DFT results

| Compound | Case | Theory | Remark | Segregation energy at the most stable site, relative to a substitutional site in bulk Ru (negative = favorable segregation) [eV] |
|---|---|---|---|---|
| Ga at the (10-11)[1-210] symmetric tilt grain boundary in hcp Ru | one solute atom per 0.66 nm² | RPBE | the same calculation in r2SCAN missed its lab check | -0.52 |
| Pt at the coincidence interface of Ru(0001) with O-terminated α-quartz SiO2(0001) | one solute atom per 0.82 nm², matched at 13:4 surface cells, rotated by 13.9°, SiO2 strained by -0.9% and -0.9% | r2SCAN | not checked against measurements; an idealized interface, with no sites tried inside the SiO2 | -0.26 |